First-principles data

HSE06 on r2SCAN geometries predicts that an O atom (bonded to 2 In and 2 Ga at 1.88 to 2.34 Å) in reduced-density amorphous InGaZnO4 (ρ = 5.53 g cm⁻³) (undefected host, quenched structure no. 3) (remark: such values missed their lab check; a learned potential made the glass; the sign means little, as η is near 1) has a ¹⁷O quadrupolar coupling constant C_Q of -1.69 MHz.